Calculated properties

RPBE gives H₂Se on clean Co(0001) (molecular adsorption, coverage 1.19 nm⁻²) (remark: at best metastable, as a reacted form is lower in r2SCAN+rVV10) a shortest bond from adsorbate Se to surface Co of 2.47 Å.